Relaxed structures from a DFT study of Si2Cl6 adsorbed on Ni/Si-terminated NiSi(111) precovered with 2.6 PF3 per nm²

They can include metastable forms and reference structures, such as a clean host or a free molecule. Learned potentials proposed many of the starting structures, and made any amorphous part.

A slab (Cl6F9Ni42P3Si50), relaxed in rev-vdW-DF2 with the first 51 atoms held:
110
Lattice="12.2077 0 0 -3.6401 9.4845 0 0 0 30" pbc="T T F"
Si 10.925 0.632 6
Si 5.643 3.794 6
Si 0.36 6.955 6
Ni 10.224 2.833 6.214
Ni 4.942 5.995 6.214
Ni -0.341 9.156 6.214
Si 5.426 0.475 6.349
Si 0.144 3.637 6.349
Si 7.069 6.798 6.349
Si 1.746 1.488 6.425
Si 8.671 4.65 6.425
Si 3.389 7.811 6.425
Ni 3.874 2.291 6.56
Ni -1.409 5.453 6.56
Ni 5.516 8.614 6.56
Si 8.455 1.331 6.774
Si 3.172 4.492 6.774
Si -2.11 7.654 6.774
Ni 6.365 2.25 7.511
Ni 1.083 5.412 7.511
Ni 8.008 8.573 7.511
Ni -0.119 1.743 7.78
Ni 6.806 4.905 7.78
Ni 1.523 8.066 7.78
Si 9.998 2.662 8.517
Si 4.716 5.824 8.517
Si -0.567 8.985 8.517
Ni 2.372 1.702 8.731
Ni 9.297 4.863 8.731
Ni 4.015 8.025 8.731
Si 6.102 0.357 8.942
Si 4.499 2.505 8.866
Si 0.82 3.518 8.942
Si -0.783 5.667 8.866
Si 7.745 6.68 8.942
Si 6.142 8.828 8.866
Ni 8.229 1.16 9.077
Ni 2.947 4.321 9.077
Ni -2.336 7.483 9.077
Si 0.603 0.2 9.291
Si 7.528 3.361 9.291
Si 2.246 6.522 9.291
Ni 10.721 1.119 10.028
Ni 5.438 4.28 10.028
Ni 0.156 7.441 10.028
Ni 4.236 0.612 10.296
Ni -1.046 3.773 10.296
Ni 5.879 6.934 10.296
Si 2.147 1.531 11.033
Si 9.072 4.692 11.033
Si 3.789 7.854 11.033
Ni 6.721 0.56 11.209
Ni 1.435 3.725 11.221
Ni 8.362 6.883 11.225
Si 8.864 1.372 11.391
Si 5.168 2.376 11.444
Si 3.581 4.537 11.386
Si -0.12 5.545 11.438
Si -1.701 7.699 11.396
Si 6.806 8.7 11.446
Ni 0.383 0.001 11.566
Ni 7.308 3.162 11.564
Ni 2.026 6.324 11.564
Si -0.321 2.22 11.857
Si 6.604 5.382 11.859
Si 1.322 8.545 11.856
Ni 2.869 0.002 12.583
Ni 9.781 3.157 12.579
Ni 4.51 6.323 12.578
Ni 3.268 2.644 12.788
Ni -2.018 5.815 12.805
Ni 4.904 8.973 12.794
Si 6.545 0.37 13.579
Si 1.283 3.511 13.598
Ni 0.448 5.721 13.648
Si 8.182 6.675 13.607
Ni 5.713 2.567 13.661
Ni 7.357 8.881 13.658
Si 0.923 0.064 13.904
Si 7.84 3.247 13.908
Si 2.574 6.405 13.902
Si 9.438 1.249 13.979
Si 4.162 4.412 13.957
Si -1.103 7.578 13.978
Ni -0.538 1.946 14.201
Si -1.12 4.221 14.189
Ni 6.378 5.12 14.198
Ni 1.118 8.281 14.194
Si 4.123 1.093 14.261
Si 5.759 7.42 14.262
P -0.465 1.951 16.306
P 6.316 5.186 16.308
P 1.253 8.376 16.297
F 2.379 9.274 16.946
F 0.68 2.775 17.018
F 11.962 0.578 17.052
F 6.653 3.861 17.098
F 4.982 5.548 17.078
F 7.284 6.16 17.091
F 1.568 7.042 17.083
F 10.526 2.462 17.177
Cl -1.608 5.905 17.169
F 0.042 8.867 17.188
Si -2.059 6.069 19.175
Cl 9.118 7.806 19.496
Cl 9.009 4.456 19.714
Cl 1.177 4.628 19.741
Si -0.088 6.071 20.449
Cl 0.828 7.899 20.355
Cl -0.579 5.669 22.396

A slab (Cl6F9Ni42P3Si50), relaxed in rev-vdW-DF2 with the first 51 atoms held:
110
Lattice="12.2077 0 0 -3.6401 9.4845 0 0 0 30" pbc="T T F"
Si 10.925 0.632 6
Si 5.643 3.794 6
Si 0.36 6.955 6
Ni 10.224 2.833 6.214
Ni 4.942 5.995 6.214
Ni -0.341 9.156 6.214
Si 5.426 0.475 6.349
Si 0.144 3.637 6.349
Si 7.069 6.798 6.349
Si 1.746 1.488 6.425
Si 8.671 4.65 6.425
Si 3.389 7.811 6.425
Ni 3.874 2.291 6.56
Ni -1.409 5.453 6.56
Ni 5.516 8.614 6.56
Si 8.455 1.331 6.774
Si 3.172 4.492 6.774
Si -2.11 7.654 6.774
Ni 6.365 2.25 7.511
Ni 1.083 5.412 7.511
Ni 8.008 8.573 7.511
Ni -0.119 1.743 7.78
Ni 6.806 4.905 7.78
Ni 1.523 8.066 7.78
Si 9.998 2.662 8.517
Si 4.716 5.824 8.517
Si -0.567 8.985 8.517
Ni 2.372 1.702 8.731
Ni 9.297 4.863 8.731
Ni 4.015 8.025 8.731
Si 6.102 0.357 8.942
Si 4.499 2.505 8.866
Si 0.82 3.518 8.942
Si -0.783 5.667 8.866
Si 7.745 6.68 8.942
Si 6.142 8.828 8.866
Ni 8.229 1.16 9.077
Ni 2.947 4.321 9.077
Ni -2.336 7.483 9.077
Si 0.603 0.2 9.291
Si 7.528 3.361 9.291
Si 2.246 6.522 9.291
Ni 10.721 1.119 10.028
Ni 5.438 4.28 10.028
Ni 0.156 7.441 10.028
Ni 4.236 0.612 10.296
Ni -1.046 3.773 10.296
Ni 5.879 6.934 10.296
Si 2.147 1.531 11.033
Si 9.072 4.692 11.033
Si 3.789 7.854 11.033
Ni 6.722 0.56 11.209
Ni 1.435 3.724 11.218
Ni 8.362 6.883 11.225
Si 8.865 1.373 11.39
Si 5.167 2.377 11.441
Si 3.58 4.537 11.386
Si -0.121 5.543 11.444
Si -1.7 7.698 11.398
Si 6.807 8.701 11.445
Ni 0.384 0.001 11.566
Ni 7.309 3.162 11.565
Ni 2.025 6.324 11.563
Si -0.322 2.22 11.856
Si 6.603 5.382 11.856
Si 1.322 8.545 11.856
Ni 2.869 0.002 12.582
Ni 9.784 3.159 12.581
Ni 4.507 6.323 12.581
Ni 3.264 2.646 12.788
Ni -2.019 5.816 12.805
Ni 4.907 8.973 12.795
Si 6.549 0.371 13.576
Si 1.271 3.516 13.595
Si 8.185 6.673 13.609
Ni 5.715 2.565 13.652
Ni 0.44 5.725 13.656
Ni 7.363 8.883 13.657
Si 0.927 0.069 13.905
Si 7.844 3.25 13.912
Si 2.565 6.405 13.897
Si 9.443 1.25 13.974
Si 4.153 4.412 13.956
Si -1.103 7.58 13.986
Ni -0.536 1.948 14.197
Si -1.137 4.232 14.217
Ni 6.369 5.117 14.192
Si 5.775 7.413 14.25
Ni 1.121 8.286 14.198
Si 4.125 1.093 14.252
P -0.496 1.981 16.305
P 6.267 5.127 16.297
P 1.299 8.402 16.297
F 2.421 9.334 16.907
F 0.579 2.875 17.039
F 6.371 3.737 17.039
F -0.214 0.629 17.071
F 10.441 2.423 17.136
F 4.994 5.67 17.064
F 7.363 5.907 17.123
F 1.664 7.088 17.091
F 0.1 8.881 17.211
Cl -1.5 5.86 17.328
Si -1.764 6.307 19.323
Cl 8.959 7.703 19.508
Cl 8.269 3.449 19.658
Cl -0.022 7.049 20.102
Cl -0.7 3.072 20.408
Si 9.907 4.348 20.488
Cl 9.514 4.83 22.439

A slab (Cl6F9Ni42P3Si50), relaxed in rev-vdW-DF2 with the first 51 atoms held:
110
Lattice="12.2077 0 0 -3.6401 9.4845 0 0 0 30" pbc="T T F"
Si 10.925 0.632 6
Si 5.643 3.794 6
Si 0.36 6.955 6
Ni 10.224 2.833 6.214
Ni 4.942 5.995 6.214
Ni -0.341 9.156 6.214
Si 5.426 0.475 6.349
Si 0.144 3.637 6.349
Si 7.069 6.798 6.349
Si 1.746 1.488 6.425
Si 8.671 4.65 6.425
Si 3.389 7.811 6.425
Ni 3.874 2.291 6.56
Ni -1.409 5.453 6.56
Ni 5.516 8.614 6.56
Si 8.455 1.331 6.774
Si 3.172 4.492 6.774
Si -2.11 7.654 6.774
Ni 6.365 2.25 7.511
Ni 1.083 5.412 7.511
Ni 8.008 8.573 7.511
Ni -0.119 1.743 7.78
Ni 6.806 4.905 7.78
Ni 1.523 8.066 7.78
Si 9.998 2.662 8.517
Si 4.716 5.824 8.517
Si -0.567 8.985 8.517
Ni 2.372 1.702 8.731
Ni 9.297 4.863 8.731
Ni 4.015 8.025 8.731
Si 6.102 0.357 8.942
Si 4.499 2.505 8.866
Si 0.82 3.518 8.942
Si -0.783 5.667 8.866
Si 7.745 6.68 8.942
Si 6.142 8.828 8.866
Ni 8.229 1.16 9.077
Ni 2.947 4.321 9.077
Ni -2.336 7.483 9.077
Si 0.603 0.2 9.291
Si 7.528 3.361 9.291
Si 2.246 6.522 9.291
Ni 10.721 1.119 10.028
Ni 5.438 4.28 10.028
Ni 0.156 7.441 10.028
Ni 4.236 0.612 10.296
Ni -1.046 3.773 10.296
Ni 5.879 6.934 10.296
Si 2.147 1.531 11.033
Si 9.072 4.692 11.033
Si 3.789 7.854 11.033
Ni 6.724 0.563 11.208
Ni 1.435 3.721 11.217
Ni 8.362 6.884 11.224
Si 8.867 1.375 11.391
Si 5.165 2.378 11.439
Si 3.579 4.532 11.388
Si -0.122 5.541 11.447
Si -1.7 7.7 11.397
Si 6.808 8.701 11.442
Ni 0.381 0.002 11.563
Ni 7.31 3.162 11.566
Ni 2.023 6.324 11.563
Si -0.324 2.22 11.855
Si 6.604 5.382 11.855
Si 1.326 8.546 11.862
Ni 2.867 0.004 12.576
Ni 9.789 3.162 12.584
Ni 4.507 6.318 12.578
Ni 3.261 2.641 12.797
Ni -2.019 5.82 12.806
Ni 4.912 8.968 12.794
Si 6.563 0.372 13.573
Ni 5.721 2.56 13.648
Si 1.257 3.515 13.593
Si 8.188 6.673 13.608
Ni 0.431 5.724 13.659
Ni 7.362 8.882 13.655
Si 0.923 0.075 13.901
Si 7.851 3.251 13.911
Si 2.563 6.373 13.892
Si 9.441 1.251 13.973
Si 4.154 4.405 13.96
Si -1.091 7.587 13.986
Si 4.147 1.069 14.228
Ni -0.546 1.956 14.191
Ni 6.367 5.108 14.189
Si 5.782 7.403 14.243
Ni 1.141 8.278 14.214
Si -1.158 4.253 14.254
P -0.549 1.998 16.299
P 6.293 5.08 16.293
P 1.517 8.261 16.293
F 2.975 8.665 16.762
F 6.373 3.683 17.025
F 11.777 0.618 17.055
F 10.438 2.574 17.125
F 0.606 2.769 17.051
F 5.058 5.659 17.094
F 7.439 5.812 17.092
F 1.402 6.9 17.079
Cl -2.069 7.328 17.323
F 0.725 9.171 17.316
Si -2.033 7.853 19.313
Cl 6.578 8.156 19.354
Cl 1.902 0.387 19.486
Cl -0.503 6.851 20.233
Cl 7.925 5.248 20.343
Si 8.146 7.284 20.34
Cl 8.194 7.964 22.271

A slab (Cl6F9Ni42P3Si50), relaxed in rev-vdW-DF2 with the first 51 atoms held:
110
Lattice="12.2077 0 0 -3.6401 9.4845 0 0 0 30" pbc="T T F"
Si 10.925 0.632 6
Si 5.643 3.794 6
Si 0.36 6.955 6
Ni 10.224 2.833 6.214
Ni 4.942 5.995 6.214
Ni -0.341 9.156 6.214
Si 5.426 0.475 6.349
Si 0.144 3.637 6.349
Si 7.069 6.798 6.349
Si 1.746 1.488 6.425
Si 8.671 4.65 6.425
Si 3.389 7.811 6.425
Ni 3.874 2.291 6.56
Ni -1.409 5.453 6.56
Ni 5.516 8.614 6.56
Si 8.455 1.331 6.774
Si 3.172 4.492 6.774
Si -2.11 7.654 6.774
Ni 6.365 2.25 7.511
Ni 1.083 5.412 7.511
Ni 8.008 8.573 7.511
Ni -0.119 1.743 7.78
Ni 6.806 4.905 7.78
Ni 1.523 8.066 7.78
Si 9.998 2.662 8.517
Si 4.716 5.824 8.517
Si -0.567 8.985 8.517
Ni 2.372 1.702 8.731
Ni 9.297 4.863 8.731
Ni 4.015 8.025 8.731
Si 6.102 0.357 8.942
Si 4.499 2.505 8.866
Si 0.82 3.518 8.942
Si -0.783 5.667 8.866
Si 7.745 6.68 8.942
Si 6.142 8.828 8.866
Ni 8.229 1.16 9.077
Ni 2.947 4.321 9.077
Ni -2.336 7.483 9.077
Si 0.603 0.2 9.291
Si 7.528 3.361 9.291
Si 2.246 6.522 9.291
Ni 10.721 1.119 10.028
Ni 5.438 4.28 10.028
Ni 0.156 7.441 10.028
Ni 4.236 0.612 10.296
Ni -1.046 3.773 10.296
Ni 5.879 6.934 10.296
Si 2.147 1.531 11.033
Si 9.072 4.692 11.033
Si 3.789 7.854 11.033
Ni 6.719 0.56 11.225
Ni 1.439 3.721 11.21
Ni 8.361 6.886 11.218
Si 8.864 1.373 11.398
Si 5.162 2.378 11.445
Si 3.583 4.537 11.392
Si -0.113 5.537 11.445
Si -1.702 7.698 11.385
Si 6.804 8.706 11.44
Ni 0.384 0.002 11.566
Ni 7.307 3.162 11.565
Ni 2.025 6.323 11.564
Si -0.32 2.222 11.856
Si 6.604 5.382 11.856
Si 1.32 8.543 11.858
Ni 2.866 -0.001 12.574
Ni 9.793 3.161 12.582
Ni 4.5 6.321 12.582
Ni 3.26 2.655 12.79
Ni -2.014 5.804 12.788
Ni 4.906 8.973 12.81
Si 6.533 0.351 13.606
Si 1.264 3.531 13.582
Si 8.209 6.674 13.593
Ni 7.374 8.88 13.649
Ni 5.71 2.555 13.657
Ni 0.432 5.731 13.664
Si 0.934 0.081 13.907
Si 7.845 3.213 13.898
Si 2.558 6.413 13.909
Si 9.461 1.25 13.982
Si 4.161 4.413 13.983
Si -1.12 7.574 13.955
Ni -0.527 1.955 14.196
Ni 6.397 5.102 14.2
Si 5.808 7.38 14.2
Ni 1.094 8.287 14.197
Si 4.099 1.103 14.26
Si -1.152 4.25 14.251
P -0.424 2.035 16.3
P 6.535 5.092 16.301
P 1.032 8.412 16.305
F 0.738 2.872 16.968
F 6.755 3.713 17.038
F 7.713 5.896 16.98
F 5.525 0.023 17.056
F -0.204 0.688 17.097
F 1.516 7.156 17.132
F -0.334 8.645 17.068
F 10.586 2.593 17.169
F 5.352 5.618 17.207
Cl 5.019 9.026 17.282
Si 5.405 8.997 19.306
Cl 7.165 8.005 19.625
Cl 3.379 6.04 19.791
Cl 9.193 1.439 19.983
Cl 1.964 9.016 20.365
Si 3.693 7.93 20.502
Cl 4.282 7.837 22.462
